r²SCAN run on an extra Ir atom in amorphous Y2Si2O7, charge 0, mean over cells (remark: a learned potential made the glass) finished: Bader charge of Ir at the start of migration = -0.18 e, total spin moment at the initial state (IS) of the hop = 1 Bohr magnetons, Ir nearest-neighbor distance before migration = 1.98 Å, elastic strain energy of the glass network at the start of migration = 2.77 eV
r2SCAN on r2SCAN+rVV10 geometries run on Ir(111) slab with a p(2×2) array of O adatoms in threefold fcc positions (¼ monolayer), surface Ir atom (bonded to 9 Ir, and to Ir of the adsorbate; 1.2 Å below the adsorbate-free surface's top heavy atom; one of 3 alike) beside intact adsorbed (1,3-cyclohexadiene)(methylcyclopentadienyl)iridium, adsorbate coverage of 0.98 per nm² (remark: partly dissociated, with a bond stretched by over 18%; a bond of the surface opens) finished: ground-state Bader charge of Ir = -0.07 e, Bader charge on Ir in the core-hole state, including the charge of the hole = -0.23 e, range (max − min) of Ir 4f7/2 shifts over like atoms in the initial-state approximation = 0.18 eV
r²SCAN run on amorphous MgSiO3 with one added Ir atom, charge state +2, averaged over the lowest-energy site in each cell (remark: a learned potential made the glass) finished: Bader charge of Ir = 0.91 e, net magnetic moment (spin) = 1 Bohr magnetons
r²SCAN run on amorphous Nb2O5 with one added Ir atom, charge state q = +1, arithmetic mean over cells (remark: a learned potential made the glass) finished: QTAIM charge of Ir at the transition state of migration = 0.76 e, total magnetic moment at the transition state of migration = 0.0 Bohr magnetons, dNN(Ir) at the migration transition state = 1.96 Å, glass strain energy at the top of the migration barrier = 2.10 eV
r²SCAN run on NbC [Fm-3m], substitutional Ir on the C site finished: Bader charge on Ir = -1.40 e, magnetic moment on the Ir atom = 0 Bohr magnetons, relaxation volume ΔV_rel = 14.0 Å³, minimum Ir-Nb distance = 2.46 Å
r²SCAN run on TaSi2 [P6222], interstitial Ir atom finished: Bader charge on Ir = -3.24 e, magnetic moment on the Ir atom = 0 Bohr magnetons, relaxation volume ΔV_rel = 23.2 Å³, minimum Ir-Si distance = 2.22 Å, minimum Ir-Ta distance = 2.75 Å
r²SCAN run on TaN [P-6m2], Ir diffusion by exchange with a vacancy, on the Ta sublattice, in a pair with one Ta vacancy finished: QB(Ir, TS) from Bader charge analysis = 0.25 e, magnetic moment of Ir at the transition state = 0 Bohr magnetons, relaxation volume at the saddle point = 0.0 Å³, nearest iridium-nitrogen distance at the transition state = 2.16 Å, nearest iridium-tantalum distance at the transition state = 2.64 Å
r²SCAN run on V2N [P-31m], Ir(i) migration finished: QB(Ir, TS) from Bader charge analysis = -1.10 e, magnetic moment of Ir at the transition state = 0 Bohr magnetons, relaxation volume at the saddle point = 17.1 Å³, nearest iridium-vanadium distance at the transition state = 2.13 Å, nearest iridium-nitrogen distance at the transition state = 2.43 Å